DFT results

## TiSnS3 (Pnma)
r2SCAN+rVV10 results
electron DOS mass mde: 2.6 m₀
electron effective density of states (Nc) at 300 K: 1.1e+20 per cm³
energy separation between the two lowest conduction bands: 0.00 eV
hole eff. mass: 0.60 m₀
density of states effective mass of holes: 0.97 m₀
NV (300 K): 2.4e+19 per cm³

## Sr2CeCu2S5 (C2/m)
r2SCAN meta-GGA results
electron DOS mass mde: 22 m₀
electron effective density of states (Nc) at 300 K: 2.6e+21 per cm³
energy separation between the two lowest conduction bands: 0.01 eV
hole eff. mass: 1.6 m₀
density of states effective mass of holes: 2.5 m₀
NV (300 K): 1e+20 per cm³

## CaAcAsTe (R3m)
r2SCAN+rVV10 results
electron DOS mass mde: 0.97 m₀
electron effective density of states (Nc) at 300 K: 2.4e+19 per cm³
energy separation between the two lowest conduction bands: 2.35 eV
hole eff. mass: 0.75 m₀
density of states effective mass of holes: 1.4 m₀
NV (300 K): 4e+19 per cm³

## Na5TiCl8 (Cmmm)
r2SCAN+U+rVV10 results
electron DOS mass mde: 4.7 m₀
electron effective density of states (Nc) at 300 K: 2.6e+20 per cm³
energy separation to the next conduction band of the same spin: 0.00 eV
energy of the opposite-spin conduction band minimum above the CBM: 0.66 eV
hole eff. mass: 11 m₀
density of states effective mass of holes: 6.5 m₀